Simulation summary

A native O interstitial in sapphire (alumina) (charge -2, atom: Al with 6 O at 1.78 to 2.09 Å, 3.9 Å from the defect) was studied in r2SCAN meta-GGA, where its Bader charge of Al (ground state) equals 2.50 e and its change in the Bader charge of Al (from the perfect crystal) equals -0.01 e. Within r2SCAN meta-GGA, S on N's site next to interstitial N in wurtzite AlN (space group P63mc) (charge 0) is found to have a Bader charge of Al (mean over 2 atoms 3.1 Å from the defect's centre) of 2.40 e, a Bader charge of N (mean over 2 atoms 3.2 Å from the defect's centre) of -2.39 e, a Bader charge of N (one atom 3.3 Å from the defect's centre) of -2.39 e, a Bader charge of Al (one atom 3.4 Å from the defect's centre) of 2.42 e, a Bader charge of N (mean over 2 atoms 3.9 Å from the defect's centre) of -2.38 e and a Bader charge of N (one atom 4.4 Å from the defect's centre) of -2.43 e.